{"compound": "gas-phase addition Ta((CH3)3CN)(N(CH3)2)3 + HI → Ta((CH3)3CNH)(N(CH3)2)3I", "method": "ωB97X-D3(BJ)", "Hirshfeld charge on the Ta in the first reactant [e]": 0.67, "H-I distance (reacting bond in the second reactant) [Å]": 1.61, "H-I Mayer bond order (reacting bond in the second reactant)": 0.99}